First-principles data

HSE06 hybrid DFT run on PtPaO5 [C2/c] finished: calculated band-gap energy (incl. SOC) = 0.00 eV
HSE06 hybrid DFT run on SrCaLa₂Te₄ [#10] finished: calculated band-gap energy (incl. SOC) = 0.00 eV
r2SCAN meta-GGA run on Ti₄C₂SbSe [#187] finished: calculated band-gap energy (incl. SOC) = 0.00 eV
r2SCAN meta-GGA run on Sc₂Pt₄GeSi [#38] finished: calculated band-gap energy (incl. SOC) = 0.00 eV
r2SCAN meta-GGA run on La₂Ru₃PtGe₄ [#115] finished: calculated band-gap energy (incl. SOC) = 0.00 eV
r2SCAN+rVV10 run on La₂YTe₄ [#74] finished: calculated band-gap energy (incl. SOC) = 0.00 eV
r2SCAN meta-GGA run on V4PdPt5 [P4/mmm] finished: calculated band-gap energy (incl. SOC) = 0.00 eV
r2SCAN meta-GGA run on Ti₆Bi₂As [#189] finished: calculated band-gap energy (incl. SOC) = 0.00 eV